Within r²SCAN+rVV10, Ba/Nb-codoped ZrO2 in the antipolar Pbca phase, 3.12 cation% Ba and 6.25 cation% Nb (zero external stress, random alloy modelled by one Zr29Nb2BaO64 SQS) is found to have an effective coordination number of Nb of 6.5, a mean bond length of Nb of 2.048 Å, an effective coordination number of Zr of 6.8, a mean bond length of Zr of 2.150 Å, an effective coordination number of Ba of 7.0 and a mean bond length of Ba of 2.504 Å.